First-principles data

orthorhombic O4PdTe (space group Pbcn, #60)
functional: DFT-r2SCAN
shear modulus G: 72.7 GPa
elastic modulus: 190 GPa
Poisson's ratio: 0.31
crystallographic density D_x: 6.86 g/cm3
hydrostatic bulk modulus: 164 GPa
A^U: 0.61

monoclinic BaO6Ta2 (space group C2/m, #12)
functional: DFT-r2SCAN
shear modulus G: 45.6 GPa
elastic modulus: 118 GPa
Poisson's ratio: 0.29
crystallographic density D_x: 7.01 g/cm3
hydrostatic bulk modulus: 88.5 GPa
A^U: 1.2
experimental value: BaO6Ta2 (hexagonal, P6/mmm): density = 7.65 g/cm³ (experimental density)